First-principles data

the reaction CH3CCH3* → CH3CCH2* + H* on Al/Cu-terminated θ-CuAl2(101)
functional: harmonic transition-state theory on optB88-vdW//rev-vdW-DF2
remark: the same calculation in rev-vdW-DF2 missed its lab check on barriers
decadic logarithm of the forward rate coefficient in s⁻¹ at 200 °C: 3.0
decadic logarithm of the forward rate coefficient in s⁻¹ at 300 °C: 4.7
decadic logarithm of the forward rate coefficient in s⁻¹ at 400 °C: 5.9
lg(k_rev/s⁻¹) at 300 °C, site-normalised, unit coverages: 3.1

the reaction SiF2I* → SiFI* + F* on Si-terminated HfSi(210) (axes b < c < a)
functional: harmonic transition-state theory on r2SCAN+rVV10//rev-vdW-DF2
remark: the same calculation in rev-vdW-DF2 missed its lab check on barriers
decadic logarithm of the forward rate coefficient in s⁻¹ at 200 °C: 8.3
decadic logarithm of the forward rate coefficient in s⁻¹ at 300 °C: 9.1
decadic logarithm of the forward rate coefficient in s⁻¹ at 400 °C: 9.7
lg(k_rev/s⁻¹) at 300 °C, site-normalised, unit coverages: 9.4

reaction Mo(PhEt)2* → Mo(PhEt)* + PhEt* on Mo(110) precovered with 9.1 CO per nm², 1.75 nm² cell, PhEt: ethylbenzene
functional: harmonic transition-state theory on RPBE//rev-vdW-DF2
remark: includes a transfer of charge that depends on the cell, and is probably overstated; the path may rise further; only an estimate, as no saddle converged; may be too fast, as any rise to the separated fragments isn't counted
decadic logarithm of the forward rate coefficient in s⁻¹ at 200 °C: -28.0
decadic logarithm of the forward rate coefficient in s⁻¹ at 300 °C: -21.3
decadic logarithm of the forward rate coefficient in s⁻¹ at 400 °C: -16.5

the reaction ScCp2Cl* → Sc(cyclo[CCHCHCHCH])CpCl* + H* on Al/Sc-terminated Al3Sc(111) precovered with 10.3 Sc per nm², 2.03 nm² cell
functional: harmonic transition-state theory on r2SCAN+rVV10//rev-vdW-DF2
remark: the same calculation in rev-vdW-DF2 missed its lab check on clean surfaces' barriers; the program warned about an electronic state; an adsorbed state may be short-lived; it may split as it lands; the surface itself rearranges; may be too fast, as any rise to the separated fragments isn't counted
decadic logarithm of the forward rate coefficient in s⁻¹ at 200 °C: 13.0
decadic logarithm of the forward rate coefficient in s⁻¹ at 300 °C: 13.1
decadic logarithm of the forward rate coefficient in s⁻¹ at 400 °C: 13.1

reaction Al(N(CH3)2)3* + Ni(tmeda)Cl2* → Al(N(CH3)2)3Cl* + Ni(tmeda)Cl* on Al-terminated NiAl(100), tmeda: tetramethylethylenediamine
functional: harmonic transition-state theory on optB88-vdW//rev-vdW-DF2
remark: the same calculation in rev-vdW-DF2 missed its lab check on barriers; a much lower path may exist
log10 of the forward rate constant in s⁻¹ at 200 °C, per site at unit coverages: -8.8
log10 of the forward rate constant in s⁻¹ at 300 °C, per site at unit coverages: -4.8
log10 of the forward rate constant in s⁻¹ at 400 °C, per site at unit coverages: -2.0
lg(k_rev/s⁻¹) at 300 °C, site-normalised, unit coverages: -3.1

the reaction Sc(Me-amd)3* + H* → Sc(Me-amd)2* + HMe-amd* on Sc/Si-terminated ScSi(010) (axes c < a < b), HMe-amd: N,N'-dimethylacetamidine, Me-amd: N,N'-dimethylacetamidinate
functional: harmonic transition-state theory on RPBE//rev-vdW-DF2
remark: the saddle is only one stage's, and another may be higher; DFT didn't follow the whole path
log10 of the forward rate constant in s⁻¹ at 200 °C, per site at unit coverages: -4.1
log10 of the forward rate constant in s⁻¹ at 300 °C, per site at unit coverages: -1.1
log10 of the forward rate constant in s⁻¹ at 400 °C, per site at unit coverages: 1.0
lg(k_rev/s⁻¹) at 300 °C, site-normalised, unit coverages: 1.9

reaction Mo(N(CH3)2)4* → Mo(N(CH3)2)3* + N(CH3)2* on Si-terminated tetragonal MoSi2(112) precovered with 4.8 H per nm², 1.65 nm² of surface per periodic cell
functional: harmonic transition-state theory on rev-vdW-DF2
remark: this method missed its lab check on clean surfaces' barriers; the saddle has no imaginary mode on a rigid slab; the surface itself rearranges; may be too fast, as any rise to the separated fragments isn't counted
decadic logarithm of the forward rate coefficient in s⁻¹ at 200 °C: 9.3
decadic logarithm of the forward rate coefficient in s⁻¹ at 300 °C: 10.1
decadic logarithm of the forward rate coefficient in s⁻¹ at 400 °C: 10.6

HCHO* → CH2* + O* step on the (111) facet of Ir precovered with 1.9 hfac per nm², 1.61 nm² cell, hfac: hexafluoroacetylacetonate
functional: harmonic transition-state theory on optB88-vdW//rev-vdW-DF2
remark: the same calculation in rev-vdW-DF2 missed its lab check on clean surfaces' barriers
decadic logarithm of the forward rate coefficient in s⁻¹ at 200 °C: 1.4
decadic logarithm of the forward rate coefficient in s⁻¹ at 300 °C: 3.5
decadic logarithm of the forward rate coefficient in s⁻¹ at 400 °C: 5.1
lg(k_rev/s⁻¹) at 300 °C, site-normalised, unit coverages: 2.3

surface step CH2NH* → CH2* + NH* on Al-terminated ZrAl3(110) with the D0₂₃ structure
functional: harmonic transition-state theory on rev-vdW-DF2
remark: this method missed its lab check on barriers
decadic logarithm of the forward rate coefficient in s⁻¹ at 200 °C: 3.9
decadic logarithm of the forward rate coefficient in s⁻¹ at 300 °C: 5.6
decadic logarithm of the forward rate coefficient in s⁻¹ at 400 °C: 6.8
lg(k_rev/s⁻¹) at 300 °C, site-normalised, unit coverages: -6.8
reactive sticking coefficient at 300 °C (log10): 0.0

surface reaction HCOOH(ad) → HCOO(ad) + H(ad) on ethylbenzene-modified Ru(10-15) (1.8 molecules nm⁻²), 1.69 nm² cell, PhEt: ethylbenzene
functional: harmonic transition-state theory on RPBE//rev-vdW-DF2
remark: an adsorbed state may be short-lived
decadic logarithm of the forward rate coefficient in s⁻¹ at 200 °C: 9.1
decadic logarithm of the forward rate coefficient in s⁻¹ at 300 °C: 9.7
decadic logarithm of the forward rate coefficient in s⁻¹ at 400 °C: 10.2

dissociation step Al(CH3CH(CH2)CH3)2Cl(ad) → Al(CH3CH(CH2)CH3)2(ad) + Cl(ad) on the Al/Ru-terminated RuAl(110) slab
functional: harmonic transition-state theory on rev-vdW-DF2
remark: this method missed its lab check on barriers
decadic logarithm of the forward rate coefficient in s⁻¹ at 200 °C: 9.6
decadic logarithm of the forward rate coefficient in s⁻¹ at 300 °C: 10.2
decadic logarithm of the forward rate coefficient in s⁻¹ at 400 °C: 10.6
lg(k_rev/s⁻¹) at 300 °C, site-normalised, unit coverages: 10.9
reactive sticking coefficient at 300 °C (log10): 0.0

NiCl2(ad) → NiCl(ad) + Cl(ad) on Ni/Si-terminated NiSi(111) precovered with 2.6 × 10¹⁴ H atoms/cm², 1.16 nm² of surface per periodic cell
functional: harmonic transition-state theory on optB88-vdW//rev-vdW-DF2
remark: the same calculation in rev-vdW-DF2 missed its lab check on clean surfaces' barriers; the layer rearranges into a higher form than its reference, and a lower one may exist; it may split as it lands
decadic logarithm of the forward rate coefficient in s⁻¹ at 200 °C: 7.1
decadic logarithm of the forward rate coefficient in s⁻¹ at 300 °C: 8.1
decadic logarithm of the forward rate coefficient in s⁻¹ at 400 °C: 8.8

reaction NiCp(NO)* → Ni(Cp)* + NO* on Ni-terminated δ-Ni2Si(100) (axes b < a < c) precovered with 2.9 N(CH3)2 per nm², 1.05 nm² of surface per periodic cell
functional: harmonic transition-state theory on rev-vdW-DF2
remark: this method missed its lab check on clean surfaces' barriers; the layer rearranges into a higher form than its reference, and a lower one may exist; an adsorbate's ring lies on the surface, and has nearly left its metal; the barrier may be too high, as the path starts above the reactants' lowest state; may be too fast, as any rise to the separated fragments isn't counted
decadic logarithm of the forward rate coefficient in s⁻¹ at 200 °C: 6.0
decadic logarithm of the forward rate coefficient in s⁻¹ at 300 °C: 7.2
decadic logarithm of the forward rate coefficient in s⁻¹ at 400 °C: 8.0

dissociation of adsorbed SiHCl3 into adsorbed SiCl3 and H on the Si-terminated C54-TiSi2(111) surface precovered with 1.7 C6H6/nm², 1.82 nm² of surface per periodic cell
functional: harmonic transition-state theory on RPBE//rev-vdW-DF2
remark: an adsorbed state may be short-lived; no saddle, as the path falls straight to the products; may be too fast, as any rise to the separated fragments isn't counted; the reactant is unbound in this method, so this means little
decadic logarithm of the forward rate coefficient in s⁻¹ at 200 °C: 10.0
decadic logarithm of the forward rate coefficient in s⁻¹ at 300 °C: 10.4
decadic logarithm of the forward rate coefficient in s⁻¹ at 400 °C: 10.6

dissociation step *SiH3SiHSiH2 → *SiH2SiH + *SiH3 on the (110) facet of CoSi2 terminated by both Co and Si
functional: harmonic transition-state theory on r2SCAN+rVV10//rev-vdW-DF2
remark: the same calculation in rev-vdW-DF2 missed its lab check on barriers; the saddle is mainly another motion than the bond's breaking
decadic logarithm of the forward rate coefficient in s⁻¹ at 200 °C: 11.2
decadic logarithm of the forward rate coefficient in s⁻¹ at 300 °C: 11.3
decadic logarithm of the forward rate coefficient in s⁻¹ at 400 °C: 11.4
lg(k_rev/s⁻¹) at 300 °C, site-normalised, unit coverages: 1.7

surface reaction SiH3CH3* → SiH2CH3* + H* over PtSi(011), Si-terminated, axes b < a < c, with a preadsorbed Si density of 15.8 per nm², 1.58 nm² of surface per periodic cell
functional: harmonic transition-state theory on rev-vdW-DF2
remark: this method missed its lab check on clean surfaces' barriers; the surface itself rearranges; the search may have missed a lower arrangement of the layer
decadic logarithm of the forward rate coefficient in s⁻¹ at 200 °C: 4.6
decadic logarithm of the forward rate coefficient in s⁻¹ at 300 °C: 5.8
decadic logarithm of the forward rate coefficient in s⁻¹ at 400 °C: 6.7
reactive sticking coefficient at 300 °C (log10): -6.2

elementary step cyclo[CCHCH2CHCHCHCHCH]* → cyclo[CCCH2CHCHCHCHCH]* + H* on the Rh(100) surface
functional: harmonic transition-state theory on r2SCAN+rVV10//rev-vdW-DF2
remark: the same calculation in rev-vdW-DF2 missed its lab check on barriers
decadic logarithm of the forward rate coefficient in s⁻¹ at 200 °C: 9.3
decadic logarithm of the forward rate coefficient in s⁻¹ at 300 °C: 10.0
decadic logarithm of the forward rate coefficient in s⁻¹ at 400 °C: 10.4
lg(k_rev/s⁻¹) at 300 °C, site-normalised, unit coverages: 6.9

elementary step Al(C2H5)Cl* → AlCl* + C2H5* over Al/Cu-terminated η2-CuAl(001) with lattice axes ordered b < c < a
functional: harmonic transition-state theory on rev-vdW-DF2
remark: this method missed its lab check on barriers
decadic logarithm of the forward rate coefficient in s⁻¹ at 200 °C: 6.1
decadic logarithm of the forward rate coefficient in s⁻¹ at 300 °C: 7.2
decadic logarithm of the forward rate coefficient in s⁻¹ at 400 °C: 7.9
lg(k_rev/s⁻¹) at 300 °C, site-normalised, unit coverages: 7.3

dissociation of adsorbed TaI5 into adsorbed TaI4 and I on the H-covered, Si-terminated TaSi2(10-12) surface (13.8 H nm⁻²), 1.53 nm² of surface per periodic cell
functional: harmonic transition-state theory on RPBE//rev-vdW-DF2
remark: the surface itself rearranges; the layer rearranges into a higher form than its reference, and a lower one may exist; may be too fast, as any rise to the separated fragments isn't counted; the reactant is unbound in this method, so this means little
decadic logarithm of the forward rate coefficient in s⁻¹ at 200 °C: -2.0
decadic logarithm of the forward rate coefficient in s⁻¹ at 300 °C: 0.4
decadic logarithm of the forward rate coefficient in s⁻¹ at 400 °C: 2.1

the reaction Co(acac)3* → Co(CH3C(O)CHC(CH2)O)(acac)2* + H* on Co/Si-terminated CoSi(100) precovered with 1.3 acac per nm², 1.56 nm² cell, acac: acetylacetonate
functional: harmonic transition-state theory on r2SCAN+rVV10//rev-vdW-DF2
remark: the same calculation in rev-vdW-DF2 missed its lab check on clean surfaces' barriers; the slab's lower magnetic state isn't used; may be too fast, as any rise to the separated fragments isn't counted
decadic logarithm of the forward rate coefficient in s⁻¹ at 200 °C: 5.0
decadic logarithm of the forward rate coefficient in s⁻¹ at 300 °C: 5.7
decadic logarithm of the forward rate coefficient in s⁻¹ at 400 °C: 6.2

Si2H6* → SiH3SiH2* + H* over Si-terminated Mo3Si(110) in the presence of 3.7 PF3 per nm², 1.35 nm² of surface per periodic cell
functional: harmonic transition-state theory on RPBE//rev-vdW-DF2
remark: the layer rearranges into a higher form than its reference, and a lower one may exist; the reactant is unbound in this method, so this means little
decadic logarithm of the forward rate coefficient in s⁻¹ at 200 °C: 12.3
decadic logarithm of the forward rate coefficient in s⁻¹ at 300 °C: 12.5
decadic logarithm of the forward rate coefficient in s⁻¹ at 400 °C: 12.7

TaBr dissociation (TaBr* → Ta* + Br*) on Al3Ta(110), Al terminated, at a Ta precoverage of 17.9 per nm², 1.4 nm² of surface per periodic cell
functional: harmonic transition-state theory on rev-vdW-DF2
remark: this method missed its lab check on clean surfaces' barriers
decadic logarithm of the forward rate coefficient in s⁻¹ at 200 °C: 11.5
decadic logarithm of the forward rate coefficient in s⁻¹ at 300 °C: 11.6
decadic logarithm of the forward rate coefficient in s⁻¹ at 400 °C: 11.7
lg(k_rev/s⁻¹) at 300 °C, site-normalised, unit coverages: 9.4

the reaction Al(C2H5)3* → Al(C2H5)2* + C2H5* on Al/Ir-terminated IrAl(110) precovered with 3.9 C2H5 per nm², 1.02 nm² cell
functional: harmonic transition-state theory on r2SCAN+rVV10//rev-vdW-DF2
remark: the same calculation in rev-vdW-DF2 missed its lab check on clean surfaces' barriers; an adsorbed state may be short-lived; it may split as it lands; may be too fast, as any rise to the separated fragments isn't counted
decadic logarithm of the forward rate coefficient in s⁻¹ at 200 °C: 10.3
decadic logarithm of the forward rate coefficient in s⁻¹ at 300 °C: 10.6
decadic logarithm of the forward rate coefficient in s⁻¹ at 400 °C: 10.8

Cl transfer to the surface (SiClF3* → SiF3* + Cl*) on the Si-terminated (112) slab of tetragonal WSi2 with a preadsorbed F layer of 9.6 atoms nm⁻², 1.24 nm² of surface per periodic cell
functional: harmonic transition-state theory on RPBE//rev-vdW-DF2
remark: the surface itself rearranges; the barrier may be too high, as the path starts above the reactants' lowest state; the layer rearranges into a higher form than its reference, and a lower one may exist; may include a further rebuilding of the surface; the reactant is unbound in this method, so this means little
decadic logarithm of the forward rate coefficient in s⁻¹ at 200 °C: -19.4
decadic logarithm of the forward rate coefficient in s⁻¹ at 300 °C: -13.9
decadic logarithm of the forward rate coefficient in s⁻¹ at 400 °C: -10.1

dissociation step *CH3NCH → *CH3N + *CH on the (0001) facet of Ti5Si3 terminated by both Si and Ti
functional: harmonic transition-state theory on r2SCAN+rVV10//rev-vdW-DF2
remark: the same calculation in rev-vdW-DF2 missed its lab check on barriers; run without spin, with rev-vdW-DF2's change with spin added; the program warned about an electronic state
decadic logarithm of the forward rate coefficient in s⁻¹ at 200 °C: 2.0
decadic logarithm of the forward rate coefficient in s⁻¹ at 300 °C: 4.0
decadic logarithm of the forward rate coefficient in s⁻¹ at 400 °C: 5.4
lg(k_rev/s⁻¹) at 300 °C, site-normalised, unit coverages: -8.3

reaction Hf(N(CH3)2)(NH3)(Cp)* → Hf(HN(CH3)2)(NH2)(Cp)* on Hf/N-terminated HfN(100)
functional: harmonic transition-state theory on rev-vdW-DF2
remark: this method missed its lab check on barriers; only an estimate, as no saddle converged
decadic logarithm of the forward rate coefficient in s⁻¹ at 200 °C: 0.9
decadic logarithm of the forward rate coefficient in s⁻¹ at 300 °C: 3.1
decadic logarithm of the forward rate coefficient in s⁻¹ at 400 °C: 4.7
log10 kr (s⁻¹) for the reverse reaction at 300 °C: 2.0